{"formula": "Fe6BGe2", "sg": "P-62m", "xc": "HSE06", "density of states within about 0.4 eV of the Fermi level [states/eV per atom]": 0.306, "spin polarisation near the Fermi level [%]": -33.92, "largest spin moment on one atom [μB]": 2.743}